First-principles data

At the SevenNet-l3i5 (machine-learned potential) level, the iridium palladium silicide IrPdSi2 (P21/m) shows a G_Hill of 38.39 GPa and a modulus of elasticity (Hill average) of 106.5 GPa. According to HSE06, the lithium scandium cobalt hydride LiScCoH5 (P4/nmm) ((001) in-plane biaxial strain of -1.5%) (remark: doubtful: the step to a band edge, which was taken from another method's bands, may not hold here) has a computed direct band gap of 1.356 eV. At the PBE level, TaNb3CN3 (Pmm2) (+0.5% uniaxial strain along [001]) shows an average volume per atom of 11.1 Å^3/atom. According to PBEsol, Ga3AlAs2Sb2 (Cm) has a polycrystalline shear wave velocity of 2.628 km s⁻¹ and a θD^el of 294.8 K. At the PBEsol level, In3GaP3Sb (Pmm2) shows an average volume per atom of 25.9 Å^3/atom. At the PBE level, a freestanding sheet of HfMoSe2Te2 shows a total magnetic moment per atom of 0.05 Bohr magnetons per atom. At the PBEsol level, SiP2O7 (P63/m) ((0001) in-plane biaxial strain of +2%, no out-of-plane cell relaxation) shows an elastic strain energy of 3.589 meV per atom and an average in-plane stress (σxx + σyy)/2 (tensile > 0) of 2.988 GPa. At the PBE level, the niobium titanium oxide NbTi3O8 (C2/m) ((001) in-plane biaxial strain of -1.2%) (remark: doubtful: the average over energy may be far from the value at the Fermi level itself, and can even change the other way) shows a N(E) within ~0.4 eV of EF of 0.356 states/eV per atom. At the PET-MAD-S 1.6 (machine-learned potential) level, InGa3Sb4 (Pm) (-1.5% uniaxial strain along [001]) shows an average volume per atom of 30.2 Å^3/atom. According to rev-vdW-DF2, GeF2 (Pnma) (+1.5% [010] uniaxial strain) has a first-shell F bond distance (max.) of 1.998 Å and an average transverse strain of -0.396 %. According to PBEsol, GeSn2N4 (R3m) (remark: doubtful: the gap is so narrow that the bands may be inverted) has an effective mass of electrons of 0.11 m₀. At the PBE level, Sc2TaNbO8 (C2) shows a computed band-gap energy of 3.32 eV. According to PET-MAD-S 1.6 (machine-learned potential), ordered SnS0.5Se0.5 (P4/nmm) has an average volume per atom of 27.4 Å^3/atom. At the rev-vdW-DF2 level, Na4H3F (Pm-3m) (-0.5% [110] uniaxial strain) (remark: doubtful) shows a direction-averaged hole mass mh (harmonic mean) of 1.488 m₀. Experimentally, TaC (face centered cubic, Fm-3m) has a Poisson's ratio of 0.24. According to PBE, WC-type TaC has an elastic stiffness coefficient c13 of 132.4 GPa, an elastic stiffness coefficient c33 of 767.5 GPa, an elastic stiffness coefficient c44 of 72.47 GPa, a Poisson's ratio νH in the Hill approximation of 0.300, a speed of sound (longitudinal, polycrystalline) of 5.858 km s⁻¹ and a polycrystalline shear wave velocity of 3.132 km s⁻¹. At the MACE-MPA-0 (machine-learned potential) level, Zn3Sb2O8 (P21/c) shows a formation enthalpy of -1.44 eV atom⁻¹. According to r2SCAN, PbSc2B2Se7 (R32) has an effective mass of electrons of 2.26 m₀. At the LDA level, Hg2BrI (I4mm) (+2% biaxial strain in the (110) plane) shows an average volume per atom of 31.1 Å^3/atom. At the LDA level, MoBC (P-6m2) shows an average volume per atom of 8.2 Å^3/atom. According to LDA, the indium nitride InN (F-43m) (uniaxial [111] strain of +2%, laterally clamped) has a frequency of the lowest Γ-point optical mode (negative values denote imaginary frequencies) of 451.7 1/cm. At the PBE level, ordered GaAs0.5Sb0.5 (Ima2) shows a theoretical density of 5.196 g/cm³, an average nearest-neighbour interatomic distance of 2.548 Å, a cell length a of 8.469 Å, a lattice constant b of 8.473 Å and a cell parameter along the c axis of 11.98 Å. At the MACE-MPA-0 (machine-learned potential) level, InAgO (P4/mmm) shows a B0 of 83 GPa. According to PET-OMAD-S (machine-learned potential), ordered Na0.5Rb0.5Au (Fm-3m) has an average volume per atom of 27.6 Å^3/atom. According to PET-OMat-S (machine-learned potential), the barium iron tantalum oxide Ba2FeTaO6 (P4/mmm) (remark: not the ground state) has an elastic stiffness coefficient c44 of 96.50 GPa. At the BLYP level, the lanthanum silver oxide LaAgO2 (P63/mmc) (under 10 GPa) (remark: without LO-TO splitting) shows a top zone-centre optical mode of 649 1/cm. According to PBEsol, ordered Sn0.5Si0.5O2 (F-43m) (under 0.5 GPa) has a cell length a of 8.129 Å, a theoretical density of 2.607 g/cm³, an average nearest-neighbour interatomic distance of 1.668 Å, a smallest first-neighbour distance of oxygen of 1.621 Å, a first-shell O bond distance (max.) of 1.621 Å and a volume change of -0.450 %. According to Stillinger-Weber (force field), Cd3Zn3S4Se2 (P3m1) ((0001) in-plane biaxial strain of -2%) has an average volume per atom of 22.6 Å^3/atom. According to LDA, ordered Ga0.5Al0.5P (P-4m2) (same cell size and shape as GaAlAs2) (remark: without LO-TO splitting) has a top zone-centre optical mode of 382 1/cm. At the r2SCAN level, AlB2N3 (P3m1) shows a mean clamped-ion dielectric constant of 4.639, a mean long-wavelength refractive index of 2.154 and a birefringence n∥ − n⊥ relative to the optic axis of 0.025. According to HSE06, WMoS2Se2 (Pm) ((001) in-plane biaxial strain of +1%) (remark: doubtful: it includes the strain energy of another functional's geometry) has an elastic strain energy of 1.919 meV per atom. At the LDA level, the hafnium cobalt nickel silicide HfCoNiSi2 (Cmme) shows a N(E) within ~0.2 eV of EF of 0.584 states/eV per atom. At the LDA level, HfZrO4 (Pmmn) (-1.6% biaxial strain in the (001) plane) shows an average volume per atom of 10.4 Å^3/atom.